First-principles data

- RuCoAl2 (space group Cmmm): PBEsol E_f -0.63 eV atom⁻¹